Computed values

At the r2SCAN ΔSCF on r2SCAN+rVV10 geometries level, an S atom (bonded to H and C, and to Si of the surface) of intact adsorbed EtSH on pristine (10-10) facet of β-phase Si3N4 (coverage 0.76 per nm²) (remark: its lab check passed, but had no case like this) shows a core-level S 2p3/2 binding energy (from the vacuum level of the adsorbate-free surface, calibrated to one measured line) of 171.23 eV.
At the HSE06 ΔSCF level, an added S atom (bonded to 2 Al at 2.21 to 2.43 Å and 2 In at 2.46 to 2.47 Å; 0.3 Å into the amorphous Al2O3 from the interface) at an O vacancy with added S (charge 0; 0.3 Å into the amorphous Al2O3 from the interface) in a stack of amorphous Al2O3 on amorphous InGaZnO4 (remark: atoms' shifts narrowly missed their lab check; one small model of the interface; includes a wider rearrangement of the stack) shows a core-level S 2p3/2 binding energy (on a scale that puts the mean O 1s line of the amorphous Al2O3 at 531 eV, calibrated to one measured line of each element) of 162.03 eV.
According to r2SCAN ΔSCF on r2SCAN+rVV10 geometries, an S atom (in F3S, which has no bond to the surface; bonded to 3 F) of reacted SF6 (split into F3S (with no bond to the surface) and 3 × F (on Al)) on adsorbate-free Al (111) facet (coverage 0.91 per nm²) (remark: its lab check passed, but had no case like this; other products may be lower; a charge-transfer final state, so the main line may lie higher) has a core-level S 2p3/2 binding energy (from the Fermi level, calibrated to one measured line) of 166.50 eV.
According to HSE06 ΔSCF on r2SCAN+rVV10 geometries, an S atom (in SH; bonded to H, and to Si of the surface) of reacted H2S (split into SH (on Si) and H (on Si)) on bare Si(111), with adatoms and rest atoms (2×2) (coverage 0.65 per nm²) (remark: its lab check passed, but had no case like this; the real surface's full reconstruction is left out; other products may be lower) has a core-level S 2p3/2 binding energy (from the vacuum level of the adsorbate-free surface, calibrated to one measured line) of 167.18 eV.
According to HSE06 ΔSCF on r2SCAN+rVV10 geometries, an S atom (in SH; bonded to H, and to Ti of the surface; accepting an H bond from O) of the adsorbed product of the step OH* + H2S → SH* + H2O on hydroxylated anatase TiO2(001), with 4.7 terminal OH per nm² (coverage 0.78 per nm²) (remark: its lab check passed, but had no case like this; the real surface's full reconstruction is left out; the product may have lower forms) has a core-level S 2p3/2 binding energy (from the vacuum level of the adsorbate-free surface, calibrated to one measured line) of 167.50 eV.
At the PBEsol ΔSCF on r2SCAN+rVV10 geometries level, an S atom (in C2H5S; bonded to C, and to Zn of the surface; accepting an H bond from O) of reacted EtSH (split into C2H5S (on Zn) and H (on O)) on bare wurtzite ZnO(10-10) surface (coverage 0.75 per nm²) (remark: its lab check passed, but had no case like this; other products may be lower) shows a core-level S 2p3/2 binding energy (from the vacuum level of the adsorbate-free surface, calibrated to one measured line) of 166.80 eV.
At the PBEsol ΔSCF on r2SCAN+rVV10 geometries level, an S atom (in C2H5S; bonded to C, and to 3 W of the surface) of reacted EtSH (split into C2H5S (on W) and H (on W)) on W(110)-(2×1)-O (θ = 1/2, 3-fold hollow sites) (coverage 0.88 per nm²) (remark: its lab check passed, but had no case like this; other products may be lower) shows a core-level S 2p3/2 binding energy (from the Fermi level, calibrated to one measured line) of 162.62 eV.
According to HSE06 ΔSCF on r2SCAN+rVV10 geometries, a surface S atom (bonded to 2 H and Zn; donating an H bond to Br, donating an H bond to S; level with the adsorbate-free surface's top heavy atom) beside reacted HBr (split into Br (on Zn) and H (on S)) on zinc-blende ZnS(110) at 1 ML H2S (one per top Zn), a third of it split into SH and H (coverage 0.82 per nm²) (remark: its lab check passed, but had no case like this; the surface is metastable, as it has a lower form; other products may be lower) has a core-level S 2p3/2 binding energy (from the vacuum level of the adsorbate-free surface, calibrated to one measured line) of 168.46 eV and a core-level S 2p3/2 binding-energy shift (relative to the substrate's own line) of 2.10 eV.